When P-3m1 CaMg2Bi2(0001) on R3m InSe(0001) is calculated with r²SCAN+rVV10 with HSE06 band edges, the hole barrier from CaMg2Bi2 into InSe is 2.07 eV and the electron barrier from InSe into CaMg2Bi2 is 1.51 eV.
When monoclinic HfO2(11-1) deposited on monoclinic YTaO4(11-1) is calculated with r²SCAN+rVV10 with HSE06 band edges, the hole barrier from HfO2 into YTaO4 is 0.571 eV and the electron barrier from YTaO4 into HfO2 is 0.603 eV.
When orthorhombic Al2TiO5(010) deposited on InSe(0001) [P-6m2] is calculated with r²SCAN+rVV10 with HSE06 band edges, the hole barrier from Al2TiO5 into InSe is -3.46 eV and the electron barrier from InSe into Al2TiO5 is 0.159 eV.
When cubic CaSe(100) deposited on rhombohedral Sb2Te2Se(0001) is calculated with r²SCAN+rVV10 with HSE06 band edges, the hole barrier from CaSe into Sb2Te2Se is -0.624 eV and the electron barrier from Sb2Te2Se into CaSe is 2.02 eV.
We ran r²SCAN+rVV10 with HSE06 band edges on cubic HfO2(110) deposited on orthorhombic Ca3VN3(100) and found that its hole barrier from HfO2 into Ca3VN3 is -3.70 eV and its electron barrier from Ca3VN3 into HfO2 is -0.172 eV.
When ilmenite-type CaSnO3(01-12) deposited on cubic InP(110) is calculated with r²SCAN+rVV10 with HSE06 band edges, the hole barrier from CaSnO3 into InP is -2.34 eV and the electron barrier from InP into CaSnO3 is 1.08 eV.
We ran r²SCAN+rVV10 with HSE06 band edges on orthorhombic perovskite NaMgF3(010) deposited on defect chalcopyrite ZnAl2Se4(100) and found that its hole barrier from NaMgF3 into ZnAl2Se4 is -1.97 eV and its electron barrier from ZnAl2Se4 into NaMgF3 is 4.41 eV.
We ran r²SCAN+rVV10 with HSE06 band edges on tetragonal CaMoO4(001) deposited on rhombohedral SnSb2Te4(0001) and found that its hole barrier from CaMoO4 into SnSb2Te4 is -3.45 eV and its electron barrier from SnSb2Te4 into CaMoO4 is 1.15 eV.
When orthorhombic LaYO3(001) deposited on cubic LuNiSb(110) is calculated with r²SCAN+rVV10 with HSE06 band edges, the hole barrier from LaYO3 into LuNiSb is -3.05 eV and the electron barrier from LuNiSb into LaYO3 is 2.96 eV.
We ran r²SCAN+rVV10 with HSE06 band edges on trigonal SiO2(01-11) deposited on rhombohedral NaHF2(01-12) and found that its hole barrier from SiO2 into NaHF2 is 0.806 eV and its electron barrier from NaHF2 into SiO2 is -0.741 eV.
When cubic Rb2SnCl6(110) deposited on cubic SrTiO3(110) is calculated with r²SCAN+rVV10 with HSE06 band edges, the hole barrier from Rb2SnCl6 into SrTiO3 is -1.43 eV and the electron barrier from SrTiO3 into Rb2SnCl6 is -0.990 eV.
When cubic RbMnF3(111) deposited on 6H SiC(0001)B is calculated with r²SCAN+rVV10 with HSE06 band edges, the hole barrier from RbMnF3 into SiC is -0.466 eV and the electron barrier from SiC into RbMnF3 is 2.11 eV.
We ran r²SCAN+rVV10 with HSE06 band edges on hexagonal Si3N4(10-10) deposited on cubic PbSe(111) and found that its hole barrier from Si3N4 into PbSe is -1.22 eV and its electron barrier from PbSe into Si3N4 is 4.26 eV.
We ran r²SCAN+rVV10 with HSE06 band edges on orthorhombic ZnSiN2(010) deposited on orthorhombic BiVO4(010) and found that its hole barrier from ZnSiN2 into BiVO4 is 0.300 eV and its electron barrier from BiVO4 into ZnSiN2 is 1.63 eV.
We ran r²SCAN+rVV10 with HSE06 band edges on cubic RbI(110) deposited on yellow TlI(001) and found that its hole barrier from RbI into TlI is -1.00 eV and its electron barrier from TlI into RbI is 1.35 eV.
When tetragonal AlInAs2(100) [zincblende (110)] deposited on cubic Lu2Ti2O7(110) is calculated with r²SCAN+rVV10 with HSE06 band edges, the hole barrier from AlInAs2 into Lu2Ti2O7 is 1.99 eV and the electron barrier from Lu2Ti2O7 into AlInAs2 is -0.880 eV.